crystal & space group & case & method & remark & density of states within about 0.4 eV of the Fermi level [states/eV per atom] \\
\hline
infinite-layer CuSrO$_2$ & P4/mmm & Cu-site Al, 25% Al doping & LAK & doubtful: the average over energy may be far from the value at the Fermi level itself, and can even change the other way & 0.139 \\
PtCu3 & Pm-3m & W substituting for Pt, 1 in 8 & PBEsol & doubtful: the average over energy may be far from the value at the Fermi level itself, and can even change the other way & 0.509 \\